DFT results

Formula & Symmetry & System & Theory & Result \\
\hline
quadruple perovskite YCu$_3$Mn$_4$O$_{12}$ & - & temperature: 300, mass of: Y, mass: 200.0 & Boltzmann equation in r2SCAN+U, with Y's mass set to 200 & mean width of the phonons, as a share of their frequency, at 300 K by the Boltzmann equation in r2SCAN+U, with one element's mass changed 1.67 %; share of the lattice thermal conductivity that is tunnelling between modes at 300 K by the Boltzmann equation in r2SCAN+U, with one element's mass changed 9.42 %; share of the heat-carrying phonons' scattering that is by four-phonon collisions at 300 K by the Boltzmann equation in r2SCAN+U, with one element's mass changed 4.4 %; free path beyond which half of the heat is carried at 300 K by the Boltzmann equation in r2SCAN+U, with one element's mass changed 35.7 nm \\
EuCu$_3$O$_4$ & Pm$\bar{3}$n & temperature: 300, mass of: Eu, mass: 87.6 & Boltzmann equation in r2SCAN+U, with Eu's mass set to 87.6 & mean width of the phonons, as a share of their frequency, at 300 K by the Boltzmann equation in r2SCAN+U, with one element's mass changed 2.70 %; share of the lattice thermal conductivity that is tunnelling between modes at 300 K by the Boltzmann equation in r2SCAN+U, with one element's mass changed 11.00 %; share of the heat-carrying phonons' scattering that is by four-phonon collisions at 300 K by the Boltzmann equation in r2SCAN+U, with one element's mass changed 4.0 %; free path beyond which half of the heat is carried at 300 K by the Boltzmann equation in r2SCAN+U, with one element's mass changed 13.7 nm \\
Bi$_2$NiO$_6$ & P4$_2$/mnm & temperature: 300, grain: 20, mass of: Bi, mass: 54.5 & Boltzmann equation in r2SCAN+U, with Bi's mass set to 54.5 & mean width of the phonons, as a share of their frequency, at 300 K by the Boltzmann equation in r2SCAN+U, with one element's mass changed 1.23 %; share of the lattice thermal conductivity that is tunnelling between modes at 300 K by the Boltzmann equation in r2SCAN+U, with one element's mass changed 3.57 %; share of the heat-carrying phonons' scattering that is by four-phonon collisions at 300 K by the Boltzmann equation in r2SCAN+U, with one element's mass changed 14.6 %; free path beyond which half of the heat is carried at 300 K by the Boltzmann equation in r2SCAN+U, with one element's mass changed 32.7 nm \\
Ca$_2$V$_3$O$_8$ & C2/m & temperature: 300, mass of: Ca, mass: 300.0 & Boltzmann equation in r2SCAN+U, with Ca's mass set to 300 & mean width of the phonons, as a share of their frequency, at 300 K by the Boltzmann equation in r2SCAN+U, with one element's mass changed 3.48 %; share of the lattice thermal conductivity that is tunnelling between modes at 300 K by the Boltzmann equation in r2SCAN+U, with one element's mass changed 9.34 %; share of the heat-carrying phonons' scattering that is by four-phonon collisions at 300 K by the Boltzmann equation in r2SCAN+U, with one element's mass changed 5.2 %; free path beyond which half of the heat is carried at 300 K by the Boltzmann equation in r2SCAN+U, with one element's mass changed 52.0 nm \\
Ca$_2$Mn$_3$O$_8$ & C2/m & temperature: 300, mass of: Ca, mass: 160.0 & Boltzmann equation in r2SCAN+U, with Ca's mass set to 160 & mean width of the phonons, as a share of their frequency, at 300 K by the Boltzmann equation in r2SCAN+U, with one element's mass changed 0.90 %; share of the lattice thermal conductivity that is tunnelling between modes at 300 K by the Boltzmann equation in r2SCAN+U, with one element's mass changed 2.00 %; share of the heat-carrying phonons' scattering that is by four-phonon collisions at 300 K by the Boltzmann equation in r2SCAN+U, with one element's mass changed 3.0 %; free path beyond which half of the heat is carried at 300 K by the Boltzmann equation in r2SCAN+U, with one element's mass changed 83.1 nm \\
mcconnellite (cuprous chromite) & - & temperature: 300, grain: 20, mass of: Cr, mass: 69.7 & Boltzmann equation in r2SCAN+U, with Cr's mass set to 69.7 & mean width of the phonons, as a share of their frequency, at 300 K by the Boltzmann equation in r2SCAN+U, with one element's mass changed 0.95 %; share of the lattice thermal conductivity that is tunnelling between modes at 300 K by the Boltzmann equation in r2SCAN+U, with one element's mass changed 0.20 %; share of the heat-carrying phonons' scattering that is by four-phonon collisions at 300 K by the Boltzmann equation in r2SCAN+U, with one element's mass changed 18.9 %; free path beyond which half of the heat is carried at 300 K by the Boltzmann equation in r2SCAN+U, with one element's mass changed 180.0 nm \\
La$_3$FeO$_6$ & Cmc2$_1$ & temperature: 300, mass of: La, mass: 32.0 & Boltzmann equation in r2SCAN+U, with La's mass set to 32 & mean width of the phonons, as a share of their frequency, at 300 K by the Boltzmann equation in r2SCAN+U, with one element's mass changed 2.00 %; share of the lattice thermal conductivity that is tunnelling between modes at 300 K by the Boltzmann equation in r2SCAN+U, with one element's mass changed 15.02 %; share of the heat-carrying phonons' scattering that is by four-phonon collisions at 300 K by the Boltzmann equation in r2SCAN+U, with one element's mass changed 7.3 %; free path beyond which half of the heat is carried at 300 K by the Boltzmann equation in r2SCAN+U, with one element's mass changed 25.6 nm \\
MgNi$_4$O$_8$ & R$\bar{3}$m & temperature: 300, mass of: Mg, mass: 87.6 & Boltzmann equation in r2SCAN+U, with Mg's mass set to 87.6 & mean width of the phonons, as a share of their frequency, at 300 K by the Boltzmann equation in r2SCAN+U, with one element's mass changed 0.73 %; share of the lattice thermal conductivity that is tunnelling between modes at 300 K by the Boltzmann equation in r2SCAN+U, with one element's mass changed 1.65 %; share of the heat-carrying phonons' scattering that is by four-phonon collisions at 300 K by the Boltzmann equation in r2SCAN+U, with one element's mass changed 3.8 %; free path beyond which half of the heat is carried at 300 K by the Boltzmann equation in r2SCAN+U, with one element's mass changed 48.1 nm \\
1T-Li$_2$NiO$_2$ & - & temperature: 300, grain: 50, mass of: Li, mass: 59.0 & Boltzmann equation in r2SCAN+U, with Li's mass set to 59 & mean width of the phonons, as a share of their frequency, at 300 K by the Boltzmann equation in r2SCAN+U, with one element's mass changed 2.30 %; share of the lattice thermal conductivity that is tunnelling between modes at 300 K by the Boltzmann equation in r2SCAN+U, with one element's mass changed 3.00 %; share of the heat-carrying phonons' scattering that is by four-phonon collisions at 300 K by the Boltzmann equation in r2SCAN+U, with one element's mass changed 6.0 %; free path beyond which half of the heat is carried at 300 K by the Boltzmann equation in r2SCAN+U, with one element's mass changed 29.3 nm \\
Bi2Fe4O9 & Pbam & temperature: 300, grain: 50, mass of: Bi, mass: 56.0 & Boltzmann equation in r2SCAN+U, with Bi's mass set to 56 & mean width of the phonons, as a share of their frequency, at 300 K by the Boltzmann equation in r2SCAN+U, with one element's mass changed 2.78 %; share of the lattice thermal conductivity that is tunnelling between modes at 300 K by the Boltzmann equation in r2SCAN+U, with one element's mass changed 14.24 %; share of the heat-carrying phonons' scattering that is by four-phonon collisions at 300 K by the Boltzmann equation in r2SCAN+U, with one element's mass changed 13.1 %; free path beyond which half of the heat is carried at 300 K by the Boltzmann equation in r2SCAN+U, with one element's mass changed 54.4 nm \\
FeIrO4 & I41md & temperature: 300, mass of: Ir, mass: 55.9 & Boltzmann equation in r2SCAN+U, with Ir's mass set to 55.9 & mean width of the phonons, as a share of their frequency, at 300 K by the Boltzmann equation in r2SCAN+U, with one element's mass changed 1.11 %; share of the lattice thermal conductivity that is tunnelling between modes at 300 K by the Boltzmann equation in r2SCAN+U, with one element's mass changed 2.16 %; share of the heat-carrying phonons' scattering that is by four-phonon collisions at 300 K by the Boltzmann equation in r2SCAN+U, with one element's mass changed 4.1 %; free path beyond which half of the heat is carried at 300 K by the Boltzmann equation in r2SCAN+U, with one element's mass changed 60.3 nm \\
A-site-ordered perovskite LaCu$_3$Cr$_4$O$_{12}$ & - & temperature: 300, grain: 50, mass of: La, mass: 300.0 & Boltzmann equation in r2SCAN+U, with La's mass set to 300 & mean width of the phonons, as a share of their frequency, at 300 K by the Boltzmann equation in r2SCAN+U, with one element's mass changed 0.60 %; share of the heat-carrying phonons' scattering that is by four-phonon collisions at 300 K by the Boltzmann equation in r2SCAN+U, with one element's mass changed 2.1 % \\
A-site-ordered perovskite SrCu$_3$Sn$_4$O$_{12}$ & - & temperature: 300, grain: 20, mass of: Sr, mass: 40.1 & Boltzmann equation in r2SCAN+U, with Sr's mass set to 40.1 & mean width of the phonons, as a share of their frequency, at 300 K by the Boltzmann equation in r2SCAN+U, with one element's mass changed 1.02 %; share of the heat-carrying phonons' scattering that is by four-phonon collisions at 300 K by the Boltzmann equation in r2SCAN+U, with one element's mass changed 4.0 % \\
Na$_2$Cu$_5$Si$_4$O$_{14}$ & P$\bar{1}$ & temperature: 300, mass of: Na, mass: 133.0 & Boltzmann equation in r2SCAN+U, with Na's mass set to 133 & mean width of the phonons, as a share of their frequency, at 300 K by the Boltzmann equation in r2SCAN+U, with one element's mass changed 2.14 %; share of the lattice thermal conductivity that is tunnelling between modes at 300 K by the Boltzmann equation in r2SCAN+U, with one element's mass changed 13.70 %; share of the heat-carrying phonons' scattering that is by four-phonon collisions at 300 K by the Boltzmann equation in r2SCAN+U, with one element's mass changed 10.1 %; free path beyond which half of the heat is carried at 300 K by the Boltzmann equation in r2SCAN+U, with one element's mass changed 39.9 nm \\